First-principles data

Calculations on Mn on Ti's site in rutile TiO2 (P42/mnm) (charge +1, spin 2, about C1 symmetry, nucleus: Ti with 6 O at 1.91 to 2.07 Å, 2.92 Å from the atom with the most spin, mean of 2 alike) with HSE06 (remark: not checked against measurements; a lower, rearranged state exists) yield a CQ(⁴⁷Ti) of -22.7 MHz and a quadrupolar asymmetry parameter ηQ of 0.11.
Calculations on gold incorporated on the titanium sublattice in tetragonal strontium titanium trioxide (charge -2, spin 1/2, about C1 symmetry, nucleus: Ti with 6 O at 1.84 to 2.09 Å, 3.92 Å from the atom with the most spin) with PBEsol on HSE06 geometries (remark: not checked against measurements; this charge is never the stable one; some of the distortion may be the host's own) yield a CQ(⁴⁷Ti) of -25.0 MHz.